{"formula": "CsPaV2O8", "sg": "P-3m1", "xc": "r2SCAN meta-GGA", "Cs 5p orbital occupancy per atom": 6.0, "occupied Cs 5p band center relative to the valence band maximum [eV]": -5.45, "Pa 6d orbital occupancy per atom": 1.5, "occupied Pa 6d band center relative to the valence band maximum [eV]": -2.82, "Pa 5f orbital occupancy per atom": 1.5, "occupied Pa 5f band center relative to the valence band maximum [eV]": -1.81}
{"formula": "YSc4Ga5", "sg": "P4/mmm", "xc": "r2SCAN meta-GGA", "Y 4d orbital occupancy per atom": 2.2, "occupied Y 4d band center relative to the Fermi level [eV]": -2.32, "Sc 3d orbital occupancy per atom": 1.9, "occupied Sc 3d band center relative to the Fermi level [eV]": -2.03, "Ga 4s orbital occupancy per atom": 1.2, "occupied Ga 4s band center relative to the Fermi level [eV]": -6.75}
{"formula": "La2AuO4", "sg": "I4/mmm", "xc": "r2SCAN meta-GGA", "La 5d orbital occupancy per atom": 1.2, "occupied La 5d band center relative to the Fermi level [eV]": -3.50, "La 4f orbital occupancy per atom": 0.2, "occupied La 4f band center relative to the Fermi level [eV]": -2.59, "Au 5d orbital occupancy per atom": 9.1, "occupied Au 5d band center relative to the Fermi level [eV]": -4.40}
{"formula": "ErHg2", "sg": "P6/mmm", "xc": "r2SCAN meta-GGA", "Er 5d orbital occupancy per atom": 2.5, "occupied Er 5d band center relative to the Fermi level [eV]": -2.41, "Hg 5d orbital occupancy per atom": 9.9, "occupied Hg 5d band center relative to the Fermi level [eV]": -7.96}
{"formula": "RbGaH2AsO4F3", "sg": "C2/c", "xc": "r2SCAN meta-GGA", "O 2p orbital occupancy per atom": 5.0, "occupied O 2p band center relative to the valence band maximum [eV]": -2.05, "F 2p orbital occupancy per atom": 5.6, "occupied F 2p band center relative to the valence band maximum [eV]": -2.03}
{"formula": "ordered Ni2Sb0.5As0.5", "sg": "Imma", "xc": "r2SCAN meta-GGA", "As 4s orbital occupancy per atom": 1.7, "occupied As 4s band center relative to the Fermi level [eV]": -12.38, "As 4p orbital occupancy per atom": 3.8, "occupied As 4p band center relative to the Fermi level [eV]": -4.94}
{"formula": "Gd5Pb3", "sg": "P6_3/mcm", "xc": "r2SCAN meta-GGA", "Pb 6p orbital occupancy per atom": 3.1, "occupied Pb 6p band center relative to the Fermi level [eV]": -1.73}
{"formula": "ordered Ba3PBr1.5Cl0.5", "sg": "C2/m", "xc": "r2SCAN+rVV10", "Cl 3p orbital occupancy per atom": 5.8, "occupied Cl 3p band center relative to the Fermi level [eV]": -6.95}